First-principles data

Within r²SCAN+rVV10, a Nb4AlC3(0001)/RhF3(01-12) junction (remark: this method failed a lab check: work of separation) is found to have a work of separation W_sep of 3.37 J/m^2.